Simulation summary

Crystal, Symmetry, Case, Functional, Remark, Result
monoclinic HfO2, P21/c, "interstitial Mo, net spin 1 μB at charge -1 and 0 μB at charge -2", HISS, "the carrier changes its orbital on the way; such barriers missed their lab check, and real ones can be far lower", classical capture barrier from the configuration-coordinate curves (electron capture at charge -1) 0.14 eV; Marcus capture barrier (electron capture at charge -1) 0.07 eV
beta-Si3N4, -, "point defect Pt_{Si}, overall spin moment 1 μB when the defect charge is -1, 0 μB when it is -2", DD-r2SCAN, "the spin is unsure; a lower electronic state was found; from an extrapolated curve; such barriers missed their lab check, and real ones can be far lower", classical capture barrier from the configuration-coordinate curves (hole capture at charge -2) 2.10 eV